DFT results

At the DD-r2SCAN level, the (O_C + O_C) complex in 4H-SiC [P6_3mc] (ground-state structure at each charge state q) (remark: not checked against measurements) shows a (0/-) CTL above the VBM of 3.18 eV, a shift per unit pressure of the (0/-1) defect level measured from the valence band edge, E_T − E_V of -1 meV/GPa and a pressure coefficient of E_C − ε(0/-1) of 4 meV/GPa.
According to r²SCAN, a Ga atom (bonded to 4 O at 1.83 to 1.93 Å) in amorphous indium gallium zinc oxide with an atomic ratio of In:Ga:Zn = 2:2:1 (melt-quench model no. 1, without defects) (remark: such values missed their lab check; a learned potential made the glass) has a C_Q (e²qQ/h) of ⁷¹Ga of 19.8 MHz and a quadrupolar asymmetry of 0.72.
At the r²SCAN level, a Zn atom (bonded to 4 O; 3.08 Å from the defect) at an O vacancy (charge 0; the missing O was bonded to 2 In and 1 Zn; nearest metals Zn at 1.7 Å, In at 1.9 Å, In at 2.4 Å, Zn at 2.9 Å and Zn at 3.1 Å) in a-InGaZnO4 (cooling rate 270 K/ps) (remark: such values missed their lab check; a learned potential made the glass) shows a zinc-67 quadrupolar coupling C_Q of 27.4 MHz and a quadrupolar asymmetry of 0.87.
According to HSE06 ΔSCF on r2SCAN+rVV10 geometries, a C atom (in C5H7O2; bonded to H and 2 C) of reacted acetylacetone (enol) (split into C5H7O2 (on Hf) and H (on O)) on clean m-HfO2(001) (θ = 0.95 nm⁻²) (remark: not checked against measurements; the surface is metastable, as it has a lower form; other products may be lower) has a C 1s core-level shift (CLS) referenced to the C with H and 2 C as bonded neighbors in an isolated Hacac molecule of 0.42 eV.
At the PBE0-D3(BJ)/SMD//B3LYP-D4 level, Si-Si bond cleavage in SiH(SiH3)2-SiH3 (a cluster model of silicon) by H3PO4 in aqueous solution (3 additional explicit water molecules, 1 M etchant, direct pathway without adduct formation) (remark: this method missed its lab check) shows a Gibbs energy of activation at 25 °C taken as the largest increase from the reactants or any preceding minimum of 146.9 kJ/mol and a log10 k (Eyring, per bond, k in s⁻¹, 25 °C, 1 M etchant) of -12.9.
According to transition-state theory on r2SCAN+rVV10, H2 adsorbed on a full inhibitor layer of HCOOH (bound by HCOOH + OH* → CHO2* + H2O; 1.4 per nm²) on methylated amorphous SiO2 (a model of SiOCH), with 2.8 Si-CH3 and 1.4 OH per nm² (1.45 nm² cell) (remark: this method missed its lab check on layers' densities and losses; one patch of a glass that a learned potential made; the slab may have a lower form) has a log10 of the prefactor of molecular desorption in s⁻¹ at 250 °C of 12.1, a log10 of the molecular desorption rate constant in s⁻¹ at 150 °C of 12.3, a log10 of the molecular desorption rate constant in s⁻¹ at 250 °C of 12.3, a log10 of the molecular desorption rate constant in s⁻¹ at 350 °C of 12.2 and a log10 of the molecular desorption rate constant in s⁻¹ at 450 °C of 12.2.
According to PBE0-D3(BJ), gaseous RhCl3 (remark: a ground state's spin is unsure) has an interatomic distance between the central rhodium atom and the chlorine atom of the ligand of 2.152 Å, a q(Rh) of the central atom, IAO of 0.76 e and a Bader partial charge on the Rh centre of 0.91 e.
At the a collision-limit estimate on CCSD(T)//PBE0-D3(BJ) level, the gas-phase reaction MgCp(tBu) → MgCp + tBu (remark: not checked against measurements) shows a log10(k∞,max/s⁻¹) at 200 °C of -4.8, a log10(k∞,max/s⁻¹) at 300 °C of -0.7 and a log10(k∞,max/s⁻¹) at 400 °C of 2.2.
At the LAK on r2SCAN geometries level, a Zn atom (bonded to 5 O; 3.76 Å from the defect) at an O vacancy (charge +2; the missing O was bonded to 1 In and 3 Zn; nearest metals Zn at 1.9 Å, In at 2.6 Å, Zn at 2.7 Å, Zn at 2.7 Å and Zn at 3.1 Å) in amorphous InZnO_x (In/Zn = 1/3) (remark: such values missed their lab check; a learned potential made the glass) shows a zinc-67 quadrupolar coupling C_Q of 14.1 MHz.
According to RPBE//rev-vdW-DF2, CH3CHCH2* dissociation to CH2CHCH2* + H* at the (111) surface of rhodium (remark: not checked against measurements) has a reaction energy with each species adsorbed separately of -0.19 eV.
According to ωB97X-D3(BJ), gaseous PdOBr⁺ (triplet, cation of: bromooxopalladium) (remark: a ground state's spin is unsure) has an ω_1 (harmonic, 4 modes in ascending order) of 77 1/cm, an ω_2 (harmonic, 4 modes in ascending order) of 90 1/cm, an ω_3 (harmonic, 4 modes in ascending order) of 179 1/cm and an ω_4 (harmonic, 4 modes in ascending order) of 634 1/cm.
According to r2SCAN with semicore states, an In atom (bonded to 4 O at 2.01 to 2.12 Å) in amorphous indium gallium zinc oxide with an atomic ratio of In:Ga:Zn = 2:1:1 (melt-quench model no. 7, without defects) (remark: such values missed their lab check, which had only other elements; a learned potential made the glass) has a ¹¹⁵In nuclear quadrupole coupling constant (C_Q) of -289 MHz.
At the scalar-relativistic PBE0 level, a neutral Br atom interacting with a neutral Hf atom in vacuum (most stable electronic state found, E = 0 for the dissociated atoms) (remark: not checked against measurements) shows an interaction potential at an internuclear distance of 0.8 Å of 513.4 eV, an interaction potential at an internuclear distance of 0.9 Å of 318.1 eV and an interaction potential at an internuclear distance of 1 Å of 201.9 eV.
According to rev-vdW-DF2, the reaction NbCp(CO)4(g) + 2/3 Si3H8(g) → NbSi2(s) + 5/3 CH3CCH(g) + 4 CO(g) + 11/6 H2(g) (remark: this method missed its lab check, putting depositions too far uphill) has an electronic reaction energy ΔE_r of 4.00 eV, a ΔG at 200 °C with each gas at 1 bar of -0.11 eV, a ΔG at 300 °C with each gas at 1 bar of -0.91 eV and a ΔG at 400 °C with each gas at 1 bar of -1.69 eV.
At the DFT-LDA level, a 5-layer stack of BN in Ab Bc Ab Ba Ab stacking (sites lettered from the bottom, anions in capitals) (remark: not checked against measurements; the LDA lacks long-range dispersion) shows a layer-layer binding energy per vdW interface of 10.18 meV Å⁻².
According to r2SCAN+rVV10, a substrate-free film of 16 cation planes cut parallel to (210) from a halite-type MgO crystal (Fm-3m) (double-sided adsorption, 2 HF per side per (2×1) cell of 39 Å²) (remark: not checked against measurements) has a mean nearest-neighbor cation–anion distance in cation layer 7 from the surface (two-face average) of 2.093 Å and a mean nearest-neighbor cation–anion distance in cation layer 8 from the surface (two-face average) of 2.094 Å.
At the ωB97M-V//ωB97X-D3(BJ) level, the IF3⁺ + F + 2e⁻ channel in electron ionization of gaseous IF4 (remark: not checked against measurements) shows a thermodynamic energy threshold E_thr at 0 K of 12.92 eV.
According to optB88-vdW//r2SCAN+rVV10, an inhibitor layer of trimethylamine (bound by NMe3 → C3H8N* + ½ H2) on clean TiN (100) facet (simulation cell cross-section 1.78 nm²) (remark: r2SCAN+rVV10 missed its lab check on layers' densities and losses; its electronic state is in doubt; this layer may not form) has an areal density at saturation (limit: no sites left, or further molecules bound more than 0.5 eV less strongly than the first) of 2.8 molecules per nm².
At the r2SCAN + T-matrix and Boltzmann transport level, Mn on C's site in cubic diamond (C) (charge -1, no free-carrier scattering) (remark: this method missed its lab check on dopants that give free carriers) shows a defect concentration for a 10% reduction in lattice thermal conductivity at room temperature of 1.4e+18 cm⁻³ and a defect concentration for a 50% reduction in lattice thermal conductivity at room temperature of 2.2e+19 cm⁻³.
According to scalar-relativistic r2SCAN, a neutral Cs atom interacting with a neutral Re atom in vacuum (unrestricted formalism, lowest electronic state obtained) has an expectation value of the total spin-squared operator S² at r = 1.5 Å of 2.01, an expectation value of the total spin-squared operator S² at r = 1.6 Å of 2.01, an expectation value of the total spin-squared operator S² at r = 1.8 Å of 1.01, an expectation value of the total spin-squared operator S² at r = 2 Å of 1.01, an expectation value of the total spin-squared operator S² at r = 2.2 Å of 6.05 and an expectation value of the total spin-squared operator S² at r = 2.4 Å of 6.08.
According to B2GP-PLYP-D3(BJ)//ωB97X-D3(BJ), gaseous n-C5H12 (name: pentane) has a vertical ionisation energy (VIE) of 11.02 eV and an ionization energy (adiabatic) of 10.03 eV.
At the B2GP-PLYP-D3(BJ)//ωB97X-D3(BJ) level, the gas-phase electron-impact dissociative ionization Rh(PH3) + e⁻ → Rh⁺ + PH3 + 2e⁻ (remark: not checked against measurements; an atom's spin-orbit lowering may be too small) shows a thermodynamic energy threshold E_thr at 0 K of 9.41 eV.
At the HSE level, a Si dangling bond (backed by three Si) with N in place of the Si near the interface of nitrided SiO2 on Si(001) (distance from interface 1 into the Si: 1.4 Å) (remark: one site in one model; shallow levels aren't counted) shows a thermodynamically stable charge state across the entire band gap of Si of 0.00 e.
At the rev-vdW-DF2//r2SCAN+rVV10 level, BH3 adsorbed on a bare anatase TiO2(101) slab (undissociated, 0.86 molecules/nm²) (remark: not checked against measurements) shows an adsorption energy relative to ½ B2H6 of -0.43 eV.
According to HSE, interstitial H in rhombohedral BaTiO3 [R3m] (remark: a lower state may be missing; not checked against measurements) has a zero-phonon line energy E_ZPL for capture of a hole by the defect with charge 0 of 3.54 eV, a Franck-Condon shift d_FC for capture of a hole by a center of charge 0 of 0.82 eV, an average vibrational quantum for hole capture by a center of charge 0 of 80 meV, a lower-bound Huang-Rhys factor for capture of a hole by the defect with charge 0 of 10.3, a classical activation barrier to radiationless hole capture at a centre of charge 0 of 2.25 eV and a PL peak position for radiative hole capture by the 0 charge state of 2.72 eV.
According to r2SCAN+rVV10, one Al atom on suspended graphene containing a single C vacancy (activated state for permeation through the membrane) has an absolute out-of-plane displacement from the sheet mid-plane of 0.00 Å, a Bader charge of Al of 2.38 e, a Hirshfeld moment on Al of 0.06 Bohr magnetons, a net magnetic moment (spin) of 1 Bohr magnetons, a distance of closest approach between Al and C atoms of 1.75 Å and an energy cost of deforming the sheet of 2.17 eV.
At the r²SCAN level, Si on Ga's site with added H near the interface of amorphous Al2O3 on amorphous InGa3Zn2O8 (2.0 Å into the amorphous InGa3Zn2O8 from interface 1) (remark: one site in one model; one charge is only metastable; the glass itself may hold the carrier; the passivant doesn't stay bonded at the defect; includes a wider rearrangement of the stack; its depth differs with its charge; the same calculation in HSE06 missed its lab check) shows a thermodynamic charge-state transition energy (+2/0) measured from the valence band top of amorphous InGa3Zn2O8 of 2.07 eV.
At the ωB97X-D3(BJ) level, gaseous YH2(NH2) (name: amidodihydridoyttrium) shows a zero-point vibrational energy (ZPVE) of 0.897 eV, a harmonic wavenumber of the lowest-frequency vibration of 144 1/cm and a highest harmonic frequency ω_max of 3616 1/cm.
According to r2SCAN+rVV10, the reaction [C4H7O]* + Mo(CO)6 → [C4H7O]Mo(CO)5* + CO at a full inhibitor layer of butanal (bound by butanal → C4H7O* + ½ H2; 5.9 per nm²) on Mo(110) (clean surface) (simulation cell cross-section 1.54 nm²) (remark: not checked against measurements; from a constrained structure, not a true saddle) has an E_TS relative to the separated reactants of 3.75 eV and an energy barrier with respect to the adsorbed state of 4.26 eV.
At the vdW-DF2 level, TiCl4 on the bare platinum (111) surface (undissociated, 0.94 molecules/nm²) shows a min. d(Ti–Pt), adsorbate Ti to surface Pt of 2.43 Å.
At the r2SCAN+rVV10//rev-vdW-DF2 level, SiH2Cl* dissociation to SiH2* + Cl* at the (111) surface of copper (remark: the same calculation in rev-vdW-DF2 missed its lab check) shows an E_a from the adsorbed reactant of 0.23 eV.
According to rev-vdW-DF2, NH substituting for S in freestanding monolayer 2H-MoS2 (remark: a lower bound, as the guest's own compounds aren't counted; not checked against measurements) has a ΔH_f of the neutral defect, Mo-rich, N referenced to N2 gas and H to H2 gas of -1.20 eV and a ΔH_f of the neutral defect, S-rich, N referenced to N2 gas and H to H2 gas of 0.14 eV.